DFT results

amorphous InGaZnO4 of low density (5.53 g/cm³), 10 non-hydroxyl O atoms (those within 4 Å of the defect) at interstitial H (charge -1; as a hydroxyl; nearest metals Zn at 2.3 Å, In at 2.6 Å, Zn at 2.9 Å, In at 2.9 Å and Ga at 2.9 Å) by DFT (r2SCAN) (remark: not checked against measurements; a learned potential made the glass; metals trap two of the electrons, and in HSE06 such forms are almost never as stable as charge +1; without the cell's charged background, about 0.2 eV higher per unit of positive charge) → mean O 1s ΔBE (initial state, same atoms, defective minus defect-free) -0.18 eV
HBr on Br-precovered Mo(110) (6.2 Br/nm²), 1.12 nm² cell by r2SCAN+rVV10//rev-vdW-DF2 (remark: the same calculation in rev-vdW-DF2 missed its lab check on clean surfaces) → ΔE$_{ads}$ (negative for stable adsorption) -0.51 eV, adsorption energy relative to that on the clean surface (positive = destabilized) 0.08 eV
amorphous In-Ga-Zn oxide (In:Ga:Zn = 5:1:3), In atom (neighbours O at 2.07, 2.17, 2.17, 2.17 and 2.29 Å; nearest metal Zn at 3.19 Å; 4.63 Å from the defect) at an O vacancy (charge +1; the missing O was bonded to 4 In; nearest metals In at 2.0 Å, In at 2.4 Å, In at 2.6 Å, In at 2.6 Å and Zn at 3.3 Å) by LAK on r2SCAN geometries (remark: a learned potential made the glass; it may ionize in a larger cell) → integrated s spin density within the atom's PAW sphere 0.004 electrons, p-projected spin density integrated over the atomic PAW sphere 0.003 electrons, d-orbital spin population in the atom's PAW sphere 0.001 electrons
substrate-free HfO$_{2}$ film 8 cation layers thick, cut parallel to the (-101) plane of the monoclinic P21/c crystal, with 2 × (O replaced by 2 F) on each face per 35 Å² cell by r2SCAN+rVV10 (remark: the same calculation in HSE06 missed its lab check; the k-mesh can miss a band edge) → ionisation potential from the bulk valence band maximum averaged over the two faces 9.27 eV